First-principles data

decomposition of adsorbed Al(CH3)3 to adsorbed Al(CH3)2 and adsorbed CH3 on Mo(110) with 5.3 preadsorbed Br atoms per nm² (1.12 nm² cell) was studied in optB88-vdW//rev-vdW-DF2 (remark: the same calculation in rev-vdW-DF2 missed its lab check on clean surfaces' barriers; the layer rearranges into a higher form than its reference, and a lower one may exist), where its transition-state energy relative to the gas-phase reactant equals -0.77 eV.
Within optB88-vdW//rev-vdW-DF2, the reaction Rh(acac)(CO)2* → Rh(acac)(CO)* + CO* on Rh(111) precovered with 23.5 B per nm² (1.57 nm² cell, acac: acetylacetonate) (remark: the same calculation in rev-vdW-DF2 missed its lab check on clean surfaces' barriers; the layer has a lower arrangement that the search missed; the surface itself rearranges; the search may have missed a lower arrangement of the layer; only an estimate, as no saddle converged) is found to have a transition-state energy relative to the gas-phase reactant of -2.79 eV and an E_TS(covered) − E_TS(clean), both relative to the gas phase of 0.24 eV.
Within optB88-vdW//rev-vdW-DF2, decomposition of adsorbed HCOOH to adsorbed HCO and adsorbed OH on Ir(111) with 11.6 preadsorbed F atoms per nm² (1.03 nm² cell) (remark: the same calculation in rev-vdW-DF2 missed its lab check on clean surfaces' barriers; any barrier to entering the layer is left out) is found to have a transition-state energy relative to the gas-phase reactant of -1.08 eV.
Within optB88-vdW//rev-vdW-DF2, the reaction Ru(cymene)(chd)* → Ru(cyclo[C(CH(CH3)2)CHCHC(CH2)CHCH])(chd)* + H* on Ru(0001) precovered with 10.1 H per nm² (1.59 nm² cell, chd: 1,3-cyclohexadiene, cymene: p-cymene) (remark: the same calculation in rev-vdW-DF2 missed its lab check on clean surfaces' barriers; the search may have missed a lower arrangement of the layer; any barrier to entering the layer is left out) is found to have a transition-state energy relative to the gas-phase reactant of -0.96 eV.